Calculated properties

Q: What does PBEsol ΔSCF on r2SCAN+rVV10 geometries give for a surface Al atom (bonded to 2 F and 3 O, and to Si of the adsorbate; 0.7 Å below the adsorbate-free surface's top heavy atom) beside reacted SiH2 (turned into FH2Si (with F from the slab, on Al)) on surface-fluorinated α-Al₂O₃(0001) bearing 15.3 bridge-bonded F per nm² (0.73 nm⁻² coverage) (remark: its lab check passed, but had no case like this; other products may be lower)?
A: The core-level Al 2p3/2 binding-energy shift (relative to the substrate's own line) is -0.36 eV.

Q: What does PBEsol ΔSCF on r2SCAN+rVV10 geometries give for a surface Al atom (bonded to 6 Ni and 3 Al, and to O of the adsorbate; 0.1 Å above the adsorbate-free surface's top heavy atom) beside intact adsorbed COS on clean (110)-oriented NiAl surface (1.08 nm⁻² coverage) (remark: its lab check passed, but had no case like this; at best metastable, as a reacted form is lower)?
A: The core-level Al 2p3/2 binding-energy shift (relative to the substrate's own line) is 0.52 eV.

Q: What does r2SCAN ΔSCF on r2SCAN+rVV10 geometries give for a surface Al atom (bonded to 6 Ru and Al, and to N of the adsorbate; level with the adsorbate-free surface's top heavy atom) beside reacted NF3 (split into N (on Al and Ru) and 3 × F (on Al and Ru)) on clean (110)-oriented RuAl surface (1.00 nm⁻² coverage) (remark: its lab check passed, but had no case like this; other products may be lower)?
A: The core-level Al 2p3/2 binding-energy shift (relative to the substrate's own line) is 0.60 eV, the initial-state part of the Al 2p3/2 shift (relative to the substrate's own line) is 0.73 eV and the final-state (screening) part of the Al 2p3/2 shift (relative to the substrate's own line) is -0.13 eV.